Simulation summary

| Compound | Symmetry | Theory | Remark | Enthalpy of mixing ΔH_mix from the Cmc21 end members Na2S3 and Li2S3 [meV atom⁻¹] |
|---|---|---|---|---|
| ordered Na0.5Li1.5S3 | Cm | rSCAN | doubtful: it includes the strain energy of another functional's geometry | 3.934 |